When adsorption system of H$_{2}$O on hydroxylated In$_{2}$O$_{3}$(111) (bixbyite), 3.4 bridging OH nm^-2 (coverage 0.56 × 10¹⁴ cm⁻², molecular state) is calculated with r²SCAN+rVV10, the d$_{min}$(O_ads-In_surf) is 2.26 Å, the shortest hydrogen-to-acceptor distance, O-H···O, with the H from the adsorbate is 1.56 Å and the largest change in O-H bond length on adsorption is 0.059 Å. We ran RPBE ΔSCF on r²SCAN+rVV10 geometries on a C atom (bonded to 3 H and N; one of 2 alike) of intact adsorbed SiMe3(NMe2) on bare (111)-oriented iridium surface (surface concentration Γ = 0.98 nm⁻²) (remark: not checked against measurements) and found that its C 1s core-level shift vs. C bound to 3 H and N in gas-phase DMATMS after adding the work function of the adsorbate-free surface is -0.63 eV. We ran r²SCAN+rVV10 on the reaction La-O + H2O → La-OH + H-O of one molecule with one La-O bond in amorphous La2Si2O7 (at one 2.75 Å bond picked for a low transition state, with the attacked La bonded to 8 O, and the leaving O to 1 Si and 2 La at angles of 92° and 98° to the bond, with the molecule beside it, before it reacts) (remark: a learned potential made the glass; other bonds change too) and found that its net charge on the attacked La by Bader partitioning is 2.21 e, its atoms-in-molecules (AIM) net charge of the leaving oxygen is -1.55 e, its net Bader charge on the reacting molecule's O is -1.34 e and its Bader charge on the transferred H atom is 0.64 e. We ran TASK on r²SCAN geometries on tetragonal SnO$_{2}$ (P42/mnm) doped with 8.6×10²⁰ cm⁻³ Ta (3.12% of the Sn sites) (periodic dopants in charge state q = 0, undoped lattice parameters from r2SCAN, w/o SOC) (remark: not checked against measurements) and found that its number of free electrons per dopant atom is 1.